Calculated properties

- Ca3PbTe4 [#221]: r²SCAN+rVV10 density 5.31 g/cm³, energy above competing phases 6 meV/atom, cohesive energy 4.03 eV/atom